Simulation summary

rev-vdW-DF2 run on atomic nitrogen incorporated interstitially just below the Sc-terminated (010) facet of ScSi, axes c < a < b, the most weakly bound atom of an adsorbed layer of 5.2 N atoms/nm² (3 per cell), with the others left on the surface, most stable site up to 2.15 Å deep finished: N height above the topmost atoms of the clean surface = -1.00 angstrom, nearest-neighbor N–Si distance = 1.75 angstrom, nearest-neighbor N–Sc distance = 2.06 angstrom, distance from N to its nearest N neighbor in the adlayer = 2.67 angstrom, Bader charge on N = -2.05 e